crystal, symmetry, system, expt., method, remark, result
Li2InAlSe4, I-42m, "neutral Al-on-Li antisite, 40-atom cell, from the pure elements", -, PBEsol, -, ΔE_f 2.6 eV
WMoIrAg, Pmma, -, -, PET-OMat-S (machine-learned potential), -, mean atomic volume 16 Å3/atom
FePt₄Ni₃(100) slab, I4/mmm, 3.8 Å film, -, r2SCAN, -, average DOS within approximately ±0.2 eV of the Fermi level 0.898 states/eV per atom; maximum atom-resolved spin moment 3.517 μB
Tl₃TiOF₅, P1, "Nb incorporated on the Ti sublattice (NbTi), 1 in 4", -, r2SCAN+rVV10, -, theoretical widest gap in the density of states around E_F 3.566 eV; theoretical energy gap between occupied and unoccupied states 0.331 eV
rhombohedral LaGaO3, R-3c, "Sb substituting for Ga, 1 in 6", "undoped LaGaO3 (orthorhombic perovskite, Pnma): band gap 4.4 eV", HSE06, -, theoretical widest gap in the density of states around E_F 2.964 eV; theoretical energy gap between occupied and unoccupied states 2.964 eV
HgGeS, -, "(11-20) thin film, about 9 Å thick, with Si for the outermost Ge", -, PBEsol, -, average nearest-neighbor distance 2.429 Å; out-of-plane distance between the outermost atoms 7.243 Å; separation between a replacement atom and the closest atom in the rest of the thin film 2.197 Å
Mg₉In₂Sn, P4/mmm, "neutral In self-interstitial (Inᵢ), 24-atom cell", -, HISS, -, average DOS within approximately ±0.4 eV of the Fermi level 0.325 states/eV per atom
AlB2-type ScB₂, P6/mmm, "F incorporated on the B sublattice (FB), 1 in 16", -, PBEsol, -, average DOS within approximately ±0.4 eV of the Fermi level 0.290 states/eV per atom
Ba₂ZnAl₂(010) slab, Immm, 6.8 Å film, -, r2SCAN, doubtful: it includes the strain energy of another functional's geometry, E_surf 0.7 J m-2
Sb₂Se₅, C2/m, -, -, HSE06+D3(BJ), -, enthalpy of formation -0.1 eV atom⁻¹
Na₂CaBr₄, C2/m, -, -, PET-OMat-S (machine-learned potential), -, bulk modulus 15 GPa
BaCoO₂(10-10) slab, P3₁21, 16.4 Å film, -, HSE06, -, maximum atom-resolved spin moment 2.563 μB
TiSTe, P2/m, "Se incorporated on the Te sublattice (SeTe), 1 in 8", -, optPBE-vdW, -, average DOS within approximately ±0.4 eV of the Fermi level 0.428 states/eV per atom
Cu₂HgSnTe₄, I-42m, "Li incorporated on the Cu sublattice (LiCu), 10% Li", -, vdW-DF-cx, -, theoretical energy gap between occupied and unoccupied states 0.000 eV
FeBi₂O₆, P4₂/mnm, "Sb incorporated on the Bi sublattice (SbBi), 1 in 8", -, HISS, -, total magnetization of the cell 10.67 μB; maximum atom-resolved spin moment 3.936 μB
SrYAuSe₃(010) slab, P2₁/m, 10.2 Å film, -, HSE12, -, E_vac − E_CBM 3.6 eV